When one H2 molecule in MgAl$_2$O$_4$ in non-crystalline form (most favorable site in one cell, center to nearest glass atom 2.46 Å before insertion, shortest contact after insertion 2.40 Å for H–O, no thermal motion) is calculated with r²SCAN+rVV10 (remark: a learned potential made the glass), the ω$_{harm}$ of the guest (highest mode, fixed host) is 4280 cm^-1, the 2nd highest harmonic vibrational wavenumber of the guest in the rigid glass is 610 cm^-1, the 3rd largest harmonic wavenumber of the guest species with the host immobilized is 600 cm^-1, the harmonic vibrational frequency of the guest's 4th highest mode with the glass atoms frozen is 520 cm^-1, the harmonic vibrational frequency of the guest's 5th highest mode with the glass atoms frozen is 370 cm^-1 and the harmonic vibrational frequency of the guest's 6th highest mode with the glass atoms frozen is 360 cm^-1.
When the reaction Ru(CH2CHCHCH2)(PhEt)* + O* → Ru(PhEt)* + CH2CHCHCH2O* on Ru(0001) precovered with 7.5 O per nm² (1.59 nm² cell, PhEt: ethylbenzene) is calculated with harmonic transition-state theory on r²SCAN+rVV10//rev-vdW-DF2 (remark: the same calculation in rev-vdW-DF2 missed its lab check on clean surfaces' barriers; an adsorbate's ring lies on the surface, and has nearly left its metal; an adsorbed state may be short-lived; the barrier may be far too high, as the path may not begin at the reactant's lowest pose; only an estimate, as no saddle converged; may be too fast, as any rise to the separated fragments isn't counted), the 200 °C forward rate constant per site at unit coverages, log10(k/s⁻¹) is -7.8, the 300 °C forward rate constant per site at unit coverages, log10(k/s⁻¹) is -4.0 and the 400 °C forward rate constant per site at unit coverages, log10(k/s⁻¹) is -1.3.
We ran ωB97M-V/SMD//B3LYP-D4 on Si nitride Si-N scission by H$_3$PO$_4$ (Si(OH)$_3$-NHSi(NH$_2$)$_3$ cluster, aqueous phase) (associative attack at 1 molar etchant, with 3 more water molecules included explicitly) (remark: this method missed its lab check; ωB97M-V's Si-N barriers are far below those from measured etch rates) and found that its gas-phase electronic contribution to the activation free energy at 25 °C is 46.6 kJ mol⁻¹, its implicit solvation contribution to the free energy barrier at 25 °C is 10.4 kJ mol⁻¹, its zero-point vibrational energy (ZPVE) contribution to the Gibbs energy of activation at 25 °C is -3.6 kJ mol⁻¹, its thermal enthalpy contribution to ΔG‡ at 25 °C is 0.4 kJ mol⁻¹ and its −TΔS contribution to ΔG‡ at 25 °C is -2.7 kJ mol⁻¹.
We ran DFT (r2SCAN) on substitutional Zn on the Ru site ($\mathrm{Zn_{Ru}}$) in RuTi (Pm$\bar{3}$m) and found that its net Bader charge of zinc is -0.58 e, its μ(Zn) is 0 μ_B, its defect relaxation volume is 1.4 Å³, its closest Zn-Ti contact is 2.67 Å and its closest Zn-Ru contact is 3.05 Å.
When a freestanding (100) thin film (t = 1.12 nm) of PdSi (Pnma) (atomic layers: 16, termination: Si on Pd (both surfaces), as-cut outer layer spacing: 0.97 Å) is calculated with DFT (r2SCAN), the relaxed d_1,2 (top layer = 1) is 0.897 Å, the relaxed d_2,3 (top layer = 1) is 0.008 Å and the relaxed d_3,4 (top layer = 1) is 0.883 Å.
When a Ga atom (neighbours O at 1.89, 1.89, 1.91 and 1.99 Å; H at 1.86 Å; nearest metal In at 3.10 Å; 1.86 Å from the defect) at an O vacancy holding two H (charge +2; as one H on metal and a hydroxyl; the missing O was bonded to 3 In and 1 Ga; nearest metals Ga at 2.0 Å, In at 2.1 Å, In at 2.2 Å, In at 2.4 Å and In at 3.6 Å) in amorphous indium gallium oxide with an atomic In:Ga ratio of 3:1 is calculated with HSE06 ΔSCF on r²SCAN geometries (remark: not checked against measurements; a learned potential made the glass; without the cell's charged background, about 0.2 eV higher per unit of positive charge), the core-electron binding energy shift ΔCEBE of Ga 2p from the Ga mean in the defect-free film is 0.30 eV.
When cation-deficient wurtzite ZnO with 4.17% of cation sites vacant to compensate Si on 4.17% of cation sites (stress-free, single Zn$_{44}$Si$_2$O$_{48}$ special quasirandom structure, lowest-barrier path found without constraints for polarization reversal in 48 formula units) is calculated with HSE06 on r²SCAN+rVV10 geometries (remark: not checked against measurements), the ΔE$_{sw}$ (switching barrier) is 29.5 meV per formula unit.
When substitutional Zr on the Pb site ($\mathrm{Zr_{Pb}}$) in galena (PbS) (best-case growth conditions for incorporation, μ_Zr = -2.82 eV and μ_Pb = 0 eV with the elemental standard states as zero) is calculated with r²SCAN+rVV10 with HSE06 band edges + a hydrogenic model with r²SCAN's band mass (remark: not checked against measurements), the ΔE$_f$(q = +1) with the Fermi energy at the VBM is -0.26 eV and the ΔE$_f$(q = 0) with the Fermi energy at the VBM is 0.54 eV.